Computed values

In2AlGaSe4 in P1, +0.8% biaxial strain in the (010) plane | PET-OMAD-S (machine-learned potential) | elastic strain energy 0.462 meV atom⁻¹ | mean in-plane stress (negative in compression) 0.360 GPa